First-principles data

| formula | space group | functional | remark | alloy formation enthalpy from the P2 parent compounds Li2PbSnS2Se2 and Li2PbGeS2Se2 [meV/atom] |
|---|---|---|---|---|
| Li4Pb2SnGeS4Se4 | P2 | vdW-DF3-opt1 | doubtful: it includes the strain energy of another functional's geometry | 3.463 |